Simulation summary

crystal & symmetry & case & functional & remark & result \\
\hline
rhombohedral SnTiBiLiO$_6$ & R3 & +0.75% uniaxial strain along [11-20] & PET-OMat-S (machine-learned potential) & - & total energy per atom referenced to zero strain -0.063 meV atom⁻¹; uniaxial stress σ (positive in tension) -0.026 GPa \\
monoclinic ScLuSi$_2$O$_7$ & C2 & +3.6% shear strain between [010] and [001] & MACE-MPA-0 (machine-learned potential) & - & total energy per atom referenced to zero strain 3.887 meV atom⁻¹; shear stress σ$_s$ 2.819 GPa \\
alpha-Ga2O3 & R-3c & -0.5% biaxial strain in the (0001) plane & PET-OMAD-S (machine-learned potential) & - & total energy per atom referenced to zero strain 0.679 meV atom⁻¹; direction-averaged in-plane stress σ$_{ip}$ (positive for tension) -2.235 GPa \\
orthorhombic Nb$_2$TaC$_3$ & Immm & -2% biaxial strain in the (001) plane & PET-OMAD-S (machine-learned potential) & - & total energy per atom referenced to zero strain 14.57 meV atom⁻¹; direction-averaged in-plane stress σ$_{ip}$ (positive for tension) -10.99 GPa \\
monoclinic NbTaAl$_2$O$_8$ & Cm & +1% uniaxial strain along [100] & DFT (PBEsol) & - & total energy per atom referenced to zero strain 0.609 meV atom⁻¹; uniaxial stress σ (positive in tension) 1.753 GPa \\
InAlPSb & R3m & -2% biaxial strain in the (0001) plane & r2SCAN+D3(BJ) & - & total energy per atom referenced to zero strain 9.662 meV atom⁻¹; direction-averaged in-plane stress σ$_{ip}$ (positive for tension) -2.890 GPa \\
zinc blende cadmium sulfide & - & +2% uniaxial strain along [001] & DFT (PBEsol) & - & total energy per atom referenced to zero strain 0.777 meV atom⁻¹; uniaxial stress σ (positive in tension) 0.588 GPa \\
tetragonal SnTiPbBaO$_6$ & P4$_2$/mmc & -0.8% uniaxial strain along [001] & CHGNet 0.3.0 (machine-learned potential) & - & total energy per atom referenced to zero strain 0.446 meV atom⁻¹; uniaxial stress σ (positive in tension) -1.310 GPa \\
trigonal Zr$_3$CN$_2$ & P$\bar{3}$m1 & +1.5% uniaxial strain along [1-100] & MACE-MPA-0 (machine-learned potential) & - & total energy per atom referenced to zero strain 3.355 meV atom⁻¹; uniaxial stress σ (positive in tension) 5.697 GPa \\
triclinic SnGeS$_3$Se & P1 & +3% biaxial strain in the (001) plane & rSCAN & - & total energy per atom referenced to zero strain 1.657 meV atom⁻¹; direction-averaged in-plane stress σ$_{ip}$ (positive for tension) 0.352 GPa \\
Zr2Br5Cl3 & P1 & +2.4% biaxial strain in the (010) plane, other dimensions held & PET-OMat-S+D3(BJ) (machine-learned potential) & - & total energy per atom referenced to zero strain 3.301 meV atom⁻¹; direction-averaged in-plane stress σ$_{ip}$ (positive for tension) 0.651 GPa \\
tetragonal Ag$_2$BaAs$_2$ & I4/mmm & +4.5% uniaxial strain along [100] & PET-MAD-S 1.6 (machine-learned potential) & - & total energy per atom referenced to zero strain 10.62 meV atom⁻¹; uniaxial stress σ (positive in tension) 3.158 GPa \\
ZnAl2O4 spinel & Fd-3m & +3% biaxial strain in the (001) plane & revPBE & - & total energy per atom referenced to zero strain 12.75 meV atom⁻¹; direction-averaged in-plane stress σ$_{ip}$ (positive for tension) 6.605 GPa \\
rhombohedral ordered In$_{1.5}$Al$_{0.5}$O$_3$ & R3 & -1.6% biaxial strain in the (0001) plane & DFT (PBE) & - & total energy per atom referenced to zero strain 7.231 meV atom⁻¹; direction-averaged in-plane stress σ$_{ip}$ (positive for tension) -5.880 GPa \\
GaAlPSb & Pmm2 & +2% biaxial strain in the (010) plane & DFT (r2SCAN) & - & total energy per atom referenced to zero strain 8.732 meV atom⁻¹; direction-averaged in-plane stress σ$_{ip}$ (positive for tension) 2.784 GPa \\
orthorhombic BiPb$_{11}$ & Pmm2 & +0.8% uniaxial strain along [001] & optB88-vdW & doubtful: the k-mesh, or the interpolation on it, may be too coarse & total energy per atom referenced to zero strain 0.370 meV atom⁻¹; uniaxial stress σ (positive in tension) 0.361 GPa \\
BiIn3O6 & R3 & +3% uniaxial strain along [11-20], other dimensions held & DFT (PBE) & - & total energy per atom referenced to zero strain 8.122 meV atom⁻¹; uniaxial stress σ (positive in tension) 6.387 GPa \\
hexagonal ZnKP & P6$_3$/mmc & -1% biaxial strain in the (0001) plane & PET-OMat-S+D3(BJ) (machine-learned potential) & - & total energy per atom referenced to zero strain 2.302 meV atom⁻¹; direction-averaged in-plane stress σ$_{ip}$ (positive for tension) -1.605 GPa \\
Pb3HfNb2O9 & Cmmm & -1% biaxial strain in the (001) plane & PET-OMat-S (machine-learned potential) & - & total energy per atom referenced to zero strain 3.123 meV atom⁻¹; direction-averaged in-plane stress σ$_{ip}$ (positive for tension) -3.639 GPa \\
tetragonal AlIrRuTi & P4mm & +1% uniaxial strain along [110] & DFT (r2SCAN) & - & total energy per atom referenced to zero strain 1.318 meV atom⁻¹; uniaxial stress σ (positive in tension) 3.317 GPa \\
AgIn & P-6m2 & -2% biaxial strain in the (11-20) plane & MACE-MPA-0 (machine-learned potential) & - & total energy per atom referenced to zero strain 3.281 meV atom⁻¹; direction-averaged in-plane stress σ$_{ip}$ (positive for tension) -1.207 GPa \\
orthorhombic TaVO$_4$ & Cmmm & -0.5% biaxial strain in the (100) plane & PET-OMat-S (machine-learned potential) & - & total energy per atom referenced to zero strain 0.867 meV atom⁻¹; direction-averaged in-plane stress σ$_{ip}$ (positive for tension) -2.476 GPa \\
magnesium oxide & - & -1.2% biaxial strain in the (111) plane & RPBE & - & total energy per atom referenced to zero strain 3.279 meV atom⁻¹; direction-averaged in-plane stress σ$_{ip}$ (positive for tension) -4.465 GPa \\
trigonal AuCu$_2$Ag & P3m1 & -2.4% biaxial strain in the (10-10) plane & revPBE & doubtful & total energy per atom referenced to zero strain 8.439 meV atom⁻¹ \\